Relaxed structures from a DFT study of a neutral Te atom on Ge's site in H-covered Ge(111)

They can include metastable forms and reference structures, such as a clean host or a free molecule. Learned potentials proposed many of the starting structures, and made any amorphous part.

A slab (Ge107H18Te), relaxed in r2SCAN+rVV10 with the first 27 atoms held:
126
Lattice="12.0007 0 0 -6.0004 10.3929 0 0 0 32.5" pbc="T T F"
H 0 2.309 6
H 4 2.309 6
H 8.001 2.309 6
H -2 5.774 6
H 2 5.774 6
H 6 5.774 6
H -4 9.238 6
H 0 9.238 6
H 4 9.238 6
Ge 0 2.309 7.54
Ge 4 2.309 7.54
Ge 8.001 2.309 7.54
Ge -2 5.774 7.54
Ge 2 5.774 7.54
Ge 6 5.774 7.54
Ge -4 9.238 7.54
Ge 0 9.238 7.54
Ge 4 9.238 7.54
Ge 2 1.155 8.357
Ge 6 1.155 8.357
Ge 10.001 1.155 8.357
Ge 0 4.619 8.357
Ge 4 4.619 8.357
Ge 8.001 4.619 8.357
Ge -2 8.083 8.357
Ge 2 8.083 8.357
Ge 6 8.083 8.357
Ge 2.003 1.154 10.797
Ge 6.005 1.154 10.792
Ge 10.002 1.154 10.792
Ge 0.003 4.618 10.796
Ge 4.002 4.618 10.796
Ge 8.003 4.616 10.792
Ge -1.997 8.082 10.796
Ge 2.003 8.081 10.796
Ge 6.003 8.082 10.797
Ge 0 0 11.61
Ge 4.009 0 11.609
Ge -1.996 3.462 11.61
Ge 2.004 3.463 11.616
Ge 6.005 3.462 11.61
Ge -3.996 6.922 11.609
Ge 0.005 6.926 11.616
Ge 4.004 6.926 11.616
Ge 2.005 10.391 11.61
Ge -0.001 0.001 14.058
Ge 4.014 0.001 14.056
Ge -1.995 3.46 14.058
Ge 2.006 3.462 14.067
Ge 6.007 3.46 14.057
Ge -3.994 6.916 14.056
Ge 0.008 6.924 14.067
Ge 4.005 6.924 14.067
Ge 2.006 10.39 14.058
Ge -3.991 9.233 14.837
Ge 0.005 2.309 14.883
Ge 4.011 2.309 14.882
Ge 8.009 2.305 14.877
Ge -1.99 5.765 14.882
Ge 2.008 5.769 14.893
Ge 6.007 5.765 14.882
Ge 0.013 9.234 14.882
Ge 4.003 9.234 14.883
Ge 0.007 2.31 17.335
Ge 4.012 2.31 17.333
Ge 8.01 2.304 17.326
Ge -1.986 5.763 17.334
Ge 2.01 5.768 17.348
Ge 6.006 5.763 17.333
Ge -3.989 9.232 17.268
Ge 0.016 9.231 17.334
Ge 4.003 9.232 17.335
Ge 2.012 1.13 18.104
Ge 6.014 1.15 18.147
Ge 10.009 1.15 18.149
Ge 8.012 4.61 18.147
Ge -2.002 8.085 18.108
Ge 6.028 8.085 18.104
Ge 0.014 4.615 18.177
Ge 4.009 4.614 18.176
Ge 2.011 8.074 18.177
Ge 2.014 1.109 20.539
Ge -2.016 8.092 20.546
Ge 6.048 8.094 20.539
Ge 6.018 1.149 20.598
Ge 10.008 1.15 20.599
Ge 0.019 4.617 20.638
Ge 4.009 4.614 20.638
Ge 8.014 4.607 20.598
Ge 2.012 8.068 20.638
Ge 2.015 3.38 21.379
Ge -1.988 3.456 21.429
Ge 6.019 3.453 21.427
Ge -3.985 6.919 21.39
Ge -0.049 6.957 21.397
Ge 4.081 6.958 21.378
Ge -5.986 10.385 21.389
Ge -1.985 10.384 21.39
Ge 2.014 10.387 21.429
Ge 2.014 3.098 23.802
Ge -3.984 6.92 23.83
Ge -0.28 7.091 23.825
Ge 4.325 7.1 23.801
Ge -5.985 10.384 23.829
Ge -1.985 10.383 23.829
Ge -1.989 3.46 23.875
Ge 6.019 3.453 23.873
Ge 2.01 10.386 23.875
Te 2.042 5.75 23.984
Ge -3.985 9.229 24.623
Ge -0.026 2.241 24.672
Ge 4.058 2.24 24.674
Ge 8.018 2.3 24.663
Ge -2.058 5.762 24.678
Ge 6.089 5.759 24.674
Ge -0.018 9.295 24.679
Ge 4.046 9.295 24.672
H 2.041 5.749 25.672
H 0.034 2.237 26.212
H 4.004 2.237 26.213
H 8.017 2.3 26.206
H -2.043 5.802 26.218
H 6.064 5.807 26.213
H -3.985 9.229 26.167
H 4.08 9.244 26.211
H -0.046 9.262 26.218

A slab (Ge107H18Te), relaxed in r2SCAN+rVV10 with the first 27 atoms held:
126
Lattice="12.0007 0 0 -6.0004 10.3929 0 0 0 32.5" pbc="T T F"
H 0 2.309 6
H 4 2.309 6
H 8.001 2.309 6
H -2 5.774 6
H 2 5.774 6
H 6 5.774 6
H -4 9.238 6
H 0 9.238 6
H 4 9.238 6
Ge 0 2.309 7.54
Ge 4 2.309 7.54
Ge 8.001 2.309 7.54
Ge -2 5.774 7.54
Ge 2 5.774 7.54
Ge 6 5.774 7.54
Ge -4 9.238 7.54
Ge 0 9.238 7.54
Ge 4 9.238 7.54
Ge 2 1.155 8.357
Ge 6 1.155 8.357
Ge 10.001 1.155 8.357
Ge 0 4.619 8.357
Ge 4 4.619 8.357
Ge 8.001 4.619 8.357
Ge -2 8.083 8.357
Ge 2 8.083 8.357
Ge 6 8.083 8.357
Ge 2.003 1.153 10.795
Ge 6.003 1.153 10.795
Ge 10.003 1.153 10.796
Ge 0.002 4.618 10.795
Ge 4.003 4.618 10.795
Ge 8.003 4.618 10.794
Ge -1.998 8.082 10.794
Ge 2.003 8.082 10.796
Ge 6.004 8.081 10.794
Ge -1.997 3.463 11.612
Ge 2.004 3.462 11.611
Ge 6.005 3.463 11.611
Ge -3.996 6.926 11.612
Ge 0.003 6.927 11.612
Ge 4.006 6.927 11.612
Ge -5.996 10.389 11.612
Ge -1.996 10.389 11.611
Ge 2.004 10.391 11.613
Ge -1.994 3.461 14.06
Ge 2.007 3.46 14.059
Ge 6.008 3.461 14.059
Ge -3.993 6.925 14.061
Ge 0.006 6.925 14.06
Ge 4.008 6.924 14.06
Ge -5.993 10.388 14.06
Ge -1.994 10.388 14.059
Ge 2.007 10.389 14.062
Ge 0.007 2.304 14.873
Ge 4.01 2.304 14.873
Ge 8.009 2.306 14.878
Ge -1.993 5.769 14.881
Ge 2.009 5.771 14.873
Ge 6.01 5.769 14.881
Ge -3.991 9.232 14.881
Ge 0.008 9.233 14.878
Ge 4.01 9.233 14.878
Ge 0.017 2.306 17.319
Ge 4.005 2.307 17.318
Ge 8.011 2.303 17.329
Ge -1.979 5.761 17.333
Ge 2.012 5.761 17.319
Ge 6.003 5.762 17.332
Ge -3.989 9.242 17.332
Ge 0.011 9.232 17.329
Ge 4.01 9.232 17.328
Ge 6.007 1.151 18.14
Ge 10.019 1.151 18.139
Ge 8.014 4.615 18.14
Ge -1.99 8.074 18.14
Ge 2.013 8.07 18.139
Ge 6.015 8.075 18.138
Ge 2.013 1.156 18.154
Ge 0.022 4.607 18.153
Ge 4.006 4.607 18.154
Ge 6.009 1.15 20.592
Ge 10.019 1.148 20.591
Ge 2.012 1.292 20.599
Ge 0.146 4.535 20.598
Ge 3.888 4.54 20.599
Ge 8.017 4.601 20.594
Ge -1.977 8.078 20.594
Ge 2.015 8.071 20.591
Ge 6.012 8.077 20.591
Ge 0.058 0.017 21.354
Ge 3.973 0.018 21.356
Ge -1.936 3.476 21.355
Ge 5.971 3.479 21.356
Ge -3.982 6.918 21.39
Ge 0.022 6.867 21.355
Ge 4.014 6.87 21.354
Ge 2.015 10.384 21.39
Ge 2.02 3.453 21.833
Ge -1.985 3.493 23.797
Ge 6.025 3.492 23.799
Ge -3.983 6.919 23.835
Ge -0.017 6.901 23.797
Ge 4.056 6.9 23.796
Ge -5.948 10.359 23.796
Ge -2.012 10.359 23.798
Ge 2.02 10.381 23.83
Ge 8.023 2.304 24.611
Ge 0.016 9.222 24.611
Ge 4.027 9.222 24.61
Ge -1.994 5.771 24.651
Ge 6.033 5.769 24.653
Ge -3.98 9.213 24.652
Ge -0.197 2.174 24.839
Ge 4.244 2.169 24.844
Ge 2.019 6.013 24.839
Te 2.024 3.45 25.694
H 8.026 2.329 26.154
H -1.972 5.757 26.193
H 6.014 5.758 26.194
H -3.979 9.235 26.194
H -0.005 9.207 26.154
H 4.05 9.208 26.153
H -0.669 1.896 26.291
H 4.721 1.893 26.295
H 2.025 6.56 26.292

A slab (Ge107H18Te), relaxed in r2SCAN+rVV10 with the first 27 atoms held:
126
Lattice="12.0007 0 0 -6.0004 10.3929 0 0 0 32.5" pbc="T T F"
H 0 2.309 6
H 4 2.309 6
H 8.001 2.309 6
H -2 5.774 6
H 2 5.774 6
H 6 5.774 6
H -4 9.238 6
H 0 9.238 6
H 4 9.238 6
Ge 0 2.309 7.54
Ge 4 2.309 7.54
Ge 8.001 2.309 7.54
Ge -2 5.774 7.54
Ge 2 5.774 7.54
Ge 6 5.774 7.54
Ge -4 9.238 7.54
Ge 0 9.238 7.54
Ge 4 9.238 7.54
Ge 2 1.155 8.357
Ge 6 1.155 8.357
Ge 10.001 1.155 8.357
Ge 0 4.619 8.357
Ge 4 4.619 8.357
Ge 8.001 4.619 8.357
Ge -2 8.083 8.357
Ge 2 8.083 8.357
Ge 6 8.083 8.357
Ge 2.004 1.153 10.794
Ge 6.004 1.153 10.794
Ge 10.002 1.155 10.796
Ge 0.003 4.617 10.797
Ge 4.004 4.616 10.794
Ge 8.004 4.616 10.794
Ge -1.996 8.082 10.794
Ge 2.001 8.082 10.796
Ge 6.002 8.082 10.792
Ge -1.996 3.463 11.618
Ge 2.005 3.461 11.613
Ge 6.006 3.461 11.612
Ge -3.997 6.927 11.604
Ge 0.003 6.926 11.618
Ge 4.004 6.926 11.608
Ge -5.996 10.391 11.608
Ge -1.994 10.39 11.612
Ge 2.004 10.391 11.615
Ge -3.997 6.927 14.048
Ge -1.995 3.463 14.069
Ge 2.01 3.458 14.062
Ge 6.01 3.458 14.06
Ge 0.004 6.924 14.069
Ge 4.008 6.925 14.053
Ge -5.993 10.388 14.053
Ge -1.99 10.388 14.06
Ge 2.007 10.389 14.064
Ge 0.011 2.301 14.874
Ge 4.013 2.302 14.879
Ge 8.009 2.304 14.887
Ge -2.005 5.776 14.883
Ge 2.013 5.769 14.874
Ge 6.01 5.769 14.869
Ge -3.991 9.232 14.869
Ge 0.009 9.234 14.887
Ge 4.011 9.232 14.872
Ge 0.014 2.294 17.322
Ge 4.023 2.296 17.329
Ge 8.009 2.301 17.338
Ge -2.017 5.784 17.335
Ge 2.021 5.77 17.322
Ge 6.017 5.769 17.316
Ge -3.988 9.226 17.316
Ge 0.012 9.235 17.339
Ge 4.017 9.228 17.319
Ge 2.023 1.137 18.136
Ge 10.016 1.14 18.142
Ge -0.001 4.619 18.083
Ge 4.027 4.608 18.136
Ge 2.02 8.078 18.142
Ge 6.017 8.074 18.143
Ge 6.017 1.145 18.174
Ge 7.996 4.605 18.17
Ge -1.99 8.094 18.17
Ge -0.06 4.654 20.511
Ge 2.04 1.111 20.587
Ge 6.017 1.145 20.628
Ge 10.017 1.131 20.588
Ge 4.058 4.607 20.587
Ge 7.965 4.601 20.629
Ge -2.002 8.123 20.629
Ge 2.029 8.081 20.588
Ge 6.028 8.068 20.592
Ge 1.964 3.485 21.181
Ge 10 3.45 21.366
Ge -3.976 6.915 21.427
Ge 0.012 6.937 21.366
Ge 4.025 6.915 21.408
Ge -5.976 10.379 21.408
Ge 2.025 10.379 21.438
Ge 4.039 0.026 21.541
Ge 5.997 3.418 21.541
Te 2.237 3.328 23.799
Ge -1.977 3.467 23.791
Ge 0.01 6.908 23.791
Ge -3.977 6.915 23.865
Ge 4.105 6.897 23.851
Ge -5.92 10.318 23.851
Ge 2.043 10.368 23.883
Ge 4.097 0.107 24.02
Ge 5.956 3.327 24.021
Ge -0.048 2.247 24.593
Ge 8.077 2.298 24.641
Ge -1.962 5.752 24.61
Ge 2.03 5.847 24.593
Ge 0.049 9.178 24.641
Ge 4.049 9.21 24.636
Ge 6.069 5.687 24.663
Ge -3.891 9.222 24.663
Ge 4.523 2.008 25.625
H 5.847 1.243 26.096
H 0.143 2.381 26.116
H 2.01 5.614 26.116
H 8.233 2.307 26.173
H -1.919 5.727 26.15
H 6.04 5.813 26.201
H 0.119 9.038 26.173
H -4.014 9.185 26.201
H 4.075 9.195 26.177

A slab (Ge107H18Te), relaxed in r2SCAN+rVV10 with the first 27 atoms held:
126
Lattice="12.0007 0 0 -6.0004 10.3929 0 0 0 32.5" pbc="T T F"
H 0 2.309 6
H 4 2.309 6
H 8.001 2.309 6
H -2 5.774 6
H 2 5.774 6
H 6 5.774 6
H -4 9.238 6
H 0 9.238 6
H 4 9.238 6
Ge 0 2.309 7.54
Ge 4 2.309 7.54
Ge 8.001 2.309 7.54
Ge -2 5.774 7.54
Ge 2 5.774 7.54
Ge 6 5.774 7.54
Ge -4 9.238 7.54
Ge 0 9.238 7.54
Ge 4 9.238 7.54
Ge 2 1.155 8.357
Ge 6 1.155 8.357
Ge 10.001 1.155 8.357
Ge 0 4.619 8.357
Ge 4 4.619 8.357
Ge 8.001 4.619 8.357
Ge -2 8.083 8.357
Ge 2 8.083 8.357
Ge 6 8.083 8.357
Ge 2.003 1.153 10.795
Ge 6.003 1.153 10.795
Ge 10.003 1.153 10.796
Ge 0.002 4.618 10.795
Ge 4.003 4.618 10.795
Ge 8.003 4.618 10.794
Ge -1.997 8.082 10.794
Ge 2.003 8.082 10.796
Ge 6.003 8.082 10.795
Ge -1.996 3.463 11.612
Ge 2.004 3.462 11.611
Ge 6.005 3.463 11.612
Ge -3.996 6.926 11.612
Ge 0.003 6.926 11.612
Ge 4.005 6.926 11.612
Ge -5.996 10.39 11.612
Ge -1.996 10.39 11.612
Ge 2.004 10.391 11.614
Ge -1.996 3.461 14.06
Ge 2.008 3.46 14.058
Ge 6.011 3.461 14.059
Ge -3.993 6.925 14.062
Ge 0.005 6.927 14.06
Ge 4.01 6.926 14.06
Ge -5.994 10.386 14.06
Ge -1.992 10.386 14.059
Ge 2.007 10.389 14.062
Ge 0.007 2.304 14.869
Ge 4.012 2.303 14.868
Ge 8.009 2.304 14.881
Ge -1.992 5.769 14.882
Ge 2.009 5.771 14.869
Ge 6.01 5.769 14.881
Ge -3.991 9.232 14.882
Ge 0.009 9.233 14.881
Ge 4.009 9.233 14.881
Ge -0.003 2.294 17.316
Ge 4.026 2.295 17.314
Ge 8.011 2.304 17.33
Ge -1.999 5.773 17.335
Ge 2.013 5.784 17.316
Ge 6.022 5.773 17.335
Ge -3.989 9.219 17.335
Ge 0.011 9.232 17.33
Ge 4.012 9.231 17.33
Ge 2.014 1.154 18.106
Ge 0.02 4.607 18.105
Ge 4.009 4.607 18.106
Ge 6.019 1.144 18.156
Ge 10.007 1.143 18.156
Ge 8.013 4.605 18.168
Ge -1.981 8.079 18.168
Ge 2.013 8.084 18.156
Ge 6.008 8.079 18.166
Ge 2.017 1.02 20.542
Ge -0.092 4.672 20.543
Ge 4.125 4.672 20.541
Ge 6.022 1.142 20.602
Ge 10.011 1.142 20.601
Ge 8.016 4.611 20.62
Ge -1.986 8.073 20.62
Ge 2.016 8.081 20.601
Ge 6.019 8.072 20.617
Ge -3.982 6.918 21.442
Ge 2.018 10.382 21.447
Ge 6.029 3.434 21.464
Ge 10.007 3.434 21.464
Ge 0.029 6.938 21.464
Ge 4.006 6.938 21.46
Ge -1.96 10.383 21.464
Ge 5.995 10.383 21.46
Te 2.017 3.455 21.675
Ge 4.007 0.049 23.903
Ge 0.031 0.05 23.898
Ge -1.921 3.432 23.903
Ge 5.961 3.433 23.903
Ge -3.981 6.917 23.878
Ge 0.067 6.876 23.903
Ge 3.972 6.876 23.898
Ge 2.019 10.382 23.89
Ge 8.021 2.32 24.618
Ge -1.976 5.759 24.628
Ge 6.015 5.761 24.627
Ge -3.982 9.231 24.627
Ge 0 9.215 24.618
Ge 4.04 9.215 24.616
Ge 0.012 2.291 24.926
Ge 4.031 2.292 24.926
Ge 2.022 5.773 24.927
Ge 2.02 3.452 25.917
H -0.726 1.858 26.228
H 4.773 1.863 26.227
H 8.024 2.318 26.159
H -1.98 5.762 26.17
H 6.023 5.765 26.169
H 2.028 6.628 26.228
H -3.981 9.222 26.169
H 0.005 9.213 26.159
H 4.043 9.213 26.158

A slab (Ge107H18Te), relaxed in r2SCAN+rVV10 with the first 27 atoms held:
126
Lattice="12.0007 0 0 -6.0004 10.3929 0 0 0 32.5" pbc="T T F"
H 0 2.309 6
H 4 2.309 6
H 8.001 2.309 6
H -2 5.774 6
H 2 5.774 6
H 6 5.774 6
H -4 9.238 6
H 0 9.238 6
H 4 9.238 6
Ge 0 2.309 7.54
Ge 4 2.309 7.54
Ge 8.001 2.309 7.54
Ge -2 5.774 7.54
Ge 2 5.774 7.54
Ge 6 5.774 7.54
Ge -4 9.238 7.54
Ge 0 9.238 7.54
Ge 4 9.238 7.54
Ge 2 1.155 8.357
Ge 6 1.155 8.357
Ge 10.001 1.155 8.357
Ge 0 4.619 8.357
Ge 4 4.619 8.357
Ge 8.001 4.619 8.357
Ge -2 8.083 8.357
Ge 2 8.083 8.357
Ge 6 8.083 8.357
Ge 2.003 1.154 10.798
Ge 6.005 1.152 10.796
Ge 10.002 1.153 10.796
Ge 0.004 4.617 10.798
Ge 4.002 4.617 10.798
Ge 8.003 4.61 10.79
Ge -1.991 8.085 10.79
Ge 2.003 8.083 10.796
Ge 5.996 8.086 10.79
Ge 0.003 -0.001 11.616
Ge 4.006 -0.001 11.616
Ge -1.995 3.46 11.616
Ge 2.005 3.462 11.623
Ge 6.004 3.46 11.616
Ge -3.996 6.926 11.567
Ge 0.007 6.926 11.616
Ge 4.003 6.926 11.616
Ge 2.005 10.39 11.62
Ge -3.993 6.925 13.994
Ge -1.993 3.459 14.066
Ge 2.008 3.46 14.076
Ge 6.009 3.459 14.066
Ge 0.008 6.925 14.066
Ge 4.007 6.925 14.066
Ge -5.994 10.389 14.066
Ge -1.991 10.389 14.066
Ge 2.008 10.388 14.072
Ge -2.013 5.781 14.844
Ge 6.031 5.781 14.844
Ge -3.99 9.208 14.844
Ge 0.007 2.303 14.895
Ge 4.011 2.303 14.896
Ge 8.01 2.305 14.891
Ge 2.009 5.771 14.895
Ge 0.009 9.232 14.891
Ge 4.011 9.232 14.891
Ge 8.013 2.305 17.345
Ge -2.031 5.792 17.283
Ge 6.054 5.79 17.283
Ge -3.988 9.184 17.283
Ge 0.011 9.229 17.345
Ge 4.017 9.229 17.345
Ge 0.01 2.302 17.352
Ge 4.015 2.301 17.353
Ge 2.011 5.769 17.352
Ge 2.014 1.078 18.096
Ge -0.048 4.647 18.097
Ge 4.074 4.645 18.096
Ge 6.017 1.145 18.164
Ge 10.013 1.145 18.164
Ge 8.014 4.612 18.166
Ge -1.987 8.076 18.166
Ge 2.015 8.078 18.164
Ge 6.018 8.073 18.167
Ge 2.016 0.843 20.549
Te 2.016 3.455 20.458
Ge -0.246 4.761 20.549
Ge 4.277 4.761 20.549
Ge 6.023 1.141 20.617
Ge 10.013 1.142 20.617
Ge 8.016 4.61 20.631
Ge -1.984 8.075 20.631
Ge 2.017 8.079 20.617
Ge 6.016 8.074 20.633
Ge 6.062 3.42 21.521
Ge 9.974 3.421 21.522
Ge -3.982 6.918 21.457
Ge 0.024 6.974 21.522
Ge 4.012 6.974 21.523
Ge -1.931 10.362 21.521
Ge 2.019 10.382 21.464
Ge 5.967 10.36 21.523
Ge 2.021 3.453 23.736
Ge -3.978 6.916 23.894
Ge 2.018 10.383 23.91
Ge 0.012 0.029 23.968
Ge 4.025 0.031 23.967
Ge -1.945 3.425 23.967
Ge 5.986 3.428 23.967
Ge 0.062 6.901 23.967
Ge 3.981 6.903 23.968
Ge 8.021 2.298 24.696
Ge -1.978 5.761 24.673
Ge 6.023 5.763 24.672
Ge -3.979 9.224 24.672
Ge 0.021 9.226 24.697
Ge 4.018 9.228 24.699
Ge 0.093 2.335 24.786
Ge 3.951 2.338 24.788
Ge 2.025 5.681 24.787
H 8.024 2.259 26.238
H -2.004 5.776 26.215
H 6.055 5.777 26.215
H -3.976 9.189 26.215
H 0.055 9.243 26.238
H 3.991 9.244 26.24
H -0.123 2.213 26.314
H 4.175 2.209 26.314
H 2.022 5.93 26.315

A slab (Ge107H18Te), relaxed in r2SCAN+rVV10 with the first 27 atoms held:
126
Lattice="12.0007 0 0 -6.0004 10.3929 0 0 0 32.5" pbc="T T F"
H 0 2.309 6
H 4 2.309 6
H 8.001 2.309 6
H -2 5.774 6
H 2 5.774 6
H 6 5.774 6
H -4 9.238 6
H 0 9.238 6
H 4 9.238 6
Ge 0 2.309 7.54
Ge 4 2.309 7.54
Ge 8.001 2.309 7.54
Ge -2 5.774 7.54
Ge 2 5.774 7.54
Ge 6 5.774 7.54
Ge -4 9.238 7.54
Ge 0 9.238 7.54
Ge 4 9.238 7.54
Ge 2 1.155 8.357
Ge 6 1.155 8.357
Ge 10.001 1.155 8.357
Ge 0 4.619 8.357
Ge 4 4.619 8.357
Ge 8.001 4.619 8.357
Ge -2 8.083 8.357
Ge 2 8.083 8.357
Ge 6 8.083 8.357
Ge 1.994 1.158 10.795
Ge 5.994 1.158 10.796
Ge 9.996 1.157 10.796
Ge -0.006 4.623 10.797
Ge 3.994 4.623 10.795
Ge 7.994 4.622 10.795
Ge -2.006 8.087 10.795
Ge 1.996 8.086 10.796
Ge 5.995 8.087 10.787
Ge 3.995 0.003 11.614
Ge 7.996 0.003 11.614
Ge 1.996 3.467 11.615
Ge 5.995 3.467 11.614
Ge 9.996 3.466 11.616
Ge -0.004 6.932 11.615
Ge 4.001 6.932 11.608
Ge 7.994 6.932 11.609
Ge 5.998 10.39 11.608
Ge 3.995 0.002 14.067
Ge 7.997 0.002 14.066
Ge 1.996 3.467 14.068
Ge 5.995 3.468 14.067
Ge 9.996 3.464 14.07
Ge -0.001 6.933 14.07
Ge 4.005 6.936 14.056
Ge 7.993 6.933 14.06
Ge 5.996 10.385 14.056
Ge 0 2.3 14.874
Ge 3.998 2.311 14.885
Ge 7.996 2.31 14.887
Ge -2.005 5.777 14.877
Ge 2.008 5.778 14.874
Ge 6 5.775 14.888
Ge -4.001 9.237 14.888
Ge -0.003 9.242 14.886
Ge 4.001 9.238 14.882
Ge -0.023 2.275 17.322
Ge 3.988 2.317 17.336
Ge 7.977 2.313 17.336
Ge -2.055 5.805 17.325
Ge 2.018 5.811 17.322
Ge 5.99 5.782 17.34
Ge -4.013 9.243 17.34
Ge 3.995 9.241 17.331
Ge -0.015 9.257 17.336
Ge -0.008 4.624 17.967
Ge 1.996 1.16 18.153
Ge 5.986 1.163 18.171
Ge 9.974 1.151 18.152
Ge 3.994 4.62 18.153
Ge 7.986 4.61 18.165
Ge -2 8.101 18.165
Ge 1.99 8.108 18.152
Ge 5.996 8.086 18.16
Ge 1.972 1.131 20.605
Ge 9.978 1.076 20.6
Ge 5.979 1.167 20.623
Ge 7.95 4.616 20.619
Ge 4.007 4.655 20.605
Ge -2.023 8.129 20.619
Ge 2.057 8.143 20.6
Ge 6.015 8.075 20.611
Te -0.071 4.661 20.72
Ge 3.983 0.025 21.47
Ge 7.974 0.016 21.463
Ge 9.762 3.261 21.537
Ge 2.149 3.379 21.525
Ge 5.97 3.467 21.47
Ge -3.988 6.922 21.457
Ge 4.013 6.947 21.458
Ge 0.057 7.238 21.538
Ge 5.99 10.373 21.458
Ge 3.977 0.02 23.914
Ge 7.978 0.013 23.908
Ge 5.972 3.474 23.914
Ge 3.997 6.946 23.897
Ge 7.988 6.936 23.897
Ge 5.984 10.387 23.897
Ge 9.941 3.439 23.956
Ge 1.968 3.483 23.953
Ge -0.008 6.993 23.957
Ge -2.005 5.777 24.648
Ge -0.03 2.295 24.685
Ge 3.98 2.322 24.717
Ge 7.946 2.298 24.742
Ge 1.998 5.807 24.685
Ge 5.993 5.783 24.687
Ge -4.012 9.24 24.687
Ge 3.982 9.249 24.685
Ge -0.017 9.292 24.742
H -0.023 2.295 26.229
H -1.984 5.764 26.192
H 2.002 5.801 26.229
H 5.992 5.797 26.229
H -4.024 9.234 26.229
H 3.988 9.245 26.228
H 3.985 2.318 26.26
H 7.89 2.27 26.284
H -0.021 9.355 26.284

A slab (Ge107H18Te), relaxed in r2SCAN+rVV10 with the first 27 atoms held:
126
Lattice="12.0007 0 0 -6.0004 10.3929 0 0 0 32.5" pbc="T T F"
H 0 2.309 6
H 4 2.309 6
H 8.001 2.309 6
H -2 5.774 6
H 2 5.774 6
H 6 5.774 6
H -4 9.238 6
H 0 9.238 6
H 4 9.238 6
Ge 0 2.309 7.54
Ge 4 2.309 7.54
Ge 8.001 2.309 7.54
Ge -2 5.774 7.54
Ge 2 5.774 7.54
Ge 6 5.774 7.54
Ge -4 9.238 7.54
Ge 0 9.238 7.54
Ge 4 9.238 7.54
Ge 2 1.155 8.357
Ge 6 1.155 8.357
Ge 10.001 1.155 8.357
Ge 0 4.619 8.357
Ge 4 4.619 8.357
Ge 8.001 4.619 8.357
Ge -2 8.083 8.357
Ge 2 8.083 8.357
Ge 6 8.083 8.357
Ge 2.003 1.15 10.795
Ge 6.003 1.153 10.798
Ge 10.002 1.153 10.797
Ge 0.003 4.617 10.797
Ge 4.004 4.616 10.796
Ge 8.002 4.617 10.797
Ge -1.999 8.083 10.795
Ge 2.003 8.083 10.796
Ge 6.007 8.085 10.783
Ge -1.997 3.462 11.616
Ge 2.005 3.457 11.611
Ge 6.005 3.461 11.619
Ge -4.001 6.928 11.607
Ge 0.001 6.928 11.611
Ge 4.015 6.932 11.596
Ge -5.997 10.386 11.608
Ge -1.997 10.389 11.619
Ge 2.004 10.39 11.619
Ge 4.036 6.941 14.035
Ge 2.014 3.461 14.058
Ge 6.009 3.461 14.07
Ge 10.003 3.458 14.066
Ge 0.011 6.927 14.059
Ge 7.997 6.932 14.053
Ge -5.991 10.379 14.055
Ge -1.993 10.387 14.071
Ge 2.009 10.389 14.07
Ge 2.043 5.788 14.823
Ge 0.011 2.294 14.86
Ge 4.01 2.303 14.89
Ge 8.007 2.303 14.896
Ge -2.003 5.778 14.858
Ge 6.011 5.768 14.896
Ge -3.992 9.233 14.896
Ge 0.009 9.232 14.889
Ge 4.011 9.236 14.896
Ge -0.019 2.219 17.309
Ge 4.02 2.299 17.343
Ge 8.014 2.303 17.347
Ge -2.082 5.785 17.306
Ge 2.039 5.777 17.261
Ge 0.015 9.235 17.342
Ge 6 5.757 17.354
Ge -4.002 9.226 17.353
Ge 3.997 9.225 17.356
Ge -0.033 4.589 17.846
Ge 2.019 1.149 18.165
Ge 6.018 1.146 18.175
Ge 9.987 1.129 18.212
Ge 4 4.599 18.179
Ge 7.984 4.596 18.211
Ge -1.985 8.081 18.162
Ge 1.998 8.062 18.177
Ge 6 8.067 18.177
Te 0.804 5.061 20.298
Ge 1.994 1.077 20.622
Ge 6.038 1.15 20.627
Ge 4.123 4.581 20.643
Ge -2.053 8.087 20.618
Ge 6.003 8.065 20.628
Ge 2.056 8.173 20.64
Ge 10.031 1.279 20.664
Ge 8.134 4.555 20.661
Ge -1.714 3.611 21.406
Ge 4.005 6.903 21.441
Ge 7.989 6.876 21.441
Ge -1.969 10.387 21.441
Ge 5.967 10.376 21.441
Ge 8.072 0.068 21.454
Ge 6.114 3.449 21.455
Ge 2.257 3.291 21.586
Ge 0.002 7.204 21.576
Ge 9.975 3.421 23.848
Ge 6.036 3.436 23.9
Ge -3.983 6.909 23.885
Ge 4.023 6.912 23.88
Ge -5.988 10.378 23.885
Ge -1.986 10.372 23.888
Ge 2.015 10.389 23.898
Ge 2 3.413 24.005
Ge -0.019 6.905 23.992
Ge -0.044 2.282 24.708
Ge 4.047 2.277 24.709
Ge 8.013 2.282 24.74
Ge -2.022 5.707 24.702
Ge 2.03 5.76 24.679
Ge 6.019 5.751 24.668
Ge -3.989 9.218 24.663
Ge 0.018 9.24 24.704
Ge 4.014 9.219 24.669
H -2.033 5.749 26.244
H 2.039 5.771 26.222
H 6.013 5.762 26.211
H -3.976 9.222 26.206
H 4.022 9.204 26.211
H 0.014 9.3 26.245
H -0.022 2.244 26.25
H 4.101 2.235 26.25
H 7.963 2.253 26.283
